Q: What does rev-vdW-DF2 give for splitting of CH$_2$CCCH* into co-products CH$_2$CC* and CH* on the (211) face of rhodium (remark: this method missed its lab check)?
A: The activation barrier from the adsorbed reactant is 1.15 eV.

Q: What does RPBE//rev-vdW-DF2 give for the reaction CH3NH2* → CH3* + NH2* on Ru(10-15)?
A: The activation barrier from the adsorbed reactant is 1.86 eV and the energy of the transition state relative to the gas-phase reactant is 0.99 eV.

Task: estimate the r2SCAN+rVV10//rev-vdW-DF2 result for the dissociation of adsorbed CHCO into adsorbed CHC and O on Mo(110) (remark: the same calculation in rev-vdW-DF2 missed its lab check).
Answer: activation barrier from the adsorbed reactant 0.73 eV

Task: estimate the rev-vdW-DF2 result for the reaction BOCH(CH2N(CH3)2)(CH3)* → dmap* + B* on Cu(111) (dmap: 1-dimethylamino-2-propoxide) (remark: this method missed its lab check).
Answer: activation barrier from the adsorbed reactant 2.73 eV

Q: What does r2SCAN+rVV10//rev-vdW-DF2 give for the reaction Ti(C2H5)CpCl2* → TiCpCl2* + C2H5* on Al-terminated γ-TiAl(110) (remark: the same calculation in rev-vdW-DF2 missed its lab check; the energy of spin polarization is rev-vdW-DF2's; the program warned about an electronic state; the barrier may be far too high, as the path may not begin at the reactant's lowest pose; the slab's lower magnetic state isn't used)?
A: The activation barrier from the adsorbed reactant is 1.42 eV.

Q: What does RPBE//rev-vdW-DF2 give for CH$_3$CO* → CH$_2$CO* + H* on the Si-terminated CoSi$_2$(111) surface?
A: The activation barrier from the adsorbed reactant is 1.40 eV.

Task: estimate the RPBE//rev-vdW-DF2 result for the reaction Ti(CH3CH(CH3)O)4* → Ti(CH3CH(CH3)O)3* + CH3CH(CH3)O* on N/Ti-terminated TiN(100).
Answer: activation barrier from the adsorbed reactant 1.29 eV and energy of the transition state relative to the gas-phase reactant 0.96 eV

Task: estimate the rev-vdW-DF2 result for the reaction cyclo[CH(SiI2)CHCHCHCH]* → (Cp)* + SiI2* on Si-terminated C49-TiSi2(021) (axes a < c < b) (remark: this method missed its lab check).
Answer: activation barrier from the adsorbed reactant 1.29 eV

Task: estimate the rev-vdW-DF2 result for the reaction Ni(dmap)* → Ni(CH3N(CH3)CH2C(CH3)O)* + H* on Ni/Si-terminated NiSi(010) (axes b < a < c) (dmap: 1-dimethylamino-2-propoxide) (remark: this method missed its lab check; the barrier may be too low, as DFT didn't follow the whole path).
Answer: activation barrier from the adsorbed reactant 1.50 eV

Task: estimate the RPBE//rev-vdW-DF2 result for the reaction Ir(EtCp)(CO)2* → Ir(EtCp)(CO)* + CO* on Ir(111) (remark: the top lies below the separated reactants or products).
Answer: activation barrier from the adsorbed reactant -0.22 eV and energy of the transition state relative to the gas-phase reactant -1.31 eV

Q: What does rev-vdW-DF2 give for the decomposition of adsorbed CH$_2$CHCHCH to adsorbed CHCHCHCH and adsorbed H on the silicon-terminated (10$\bar{1}$1) face of hexagonal MoSi$_2$ (remark: this method missed its lab check; the barrier may be far too high, as the path may not begin at the reactant's lowest pose)?
A: The activation barrier from the adsorbed reactant is 0.82 eV.

Task: estimate the optB88-vdW//rev-vdW-DF2 result for the elementary step SiFN(CH$_3$)$_2$* → SiN(CH$_3$)$_2$* + F* on the Si-terminated (011) surface of PtSi (axes b < a < c) (remark: the same calculation in rev-vdW-DF2 missed its lab check).
Answer: activation barrier from the adsorbed reactant 0.81 eV

Task: estimate the RPBE//rev-vdW-DF2 result for the reaction ScCpCl* → ScCl* + (Cp)* on Al/Sc-terminated Al3Sc(111) (remark: DFT didn't follow the whole path).
Answer: activation barrier from the adsorbed reactant 1.96 eV

Q: What does r2SCAN+rVV10//rev-vdW-DF2 give for the reaction IrCl(CO)$_3$* → IrCl(CO)$_2$* + CO* on Si-terminated IrSi(011) (axes b < a < c) (remark: the same calculation in rev-vdW-DF2 missed its lab check; it probably has a faster way to split)?
A: The activation barrier from the adsorbed reactant is 0.02 eV and the energy of the transition state relative to the gas-phase reactant is -3.42 eV.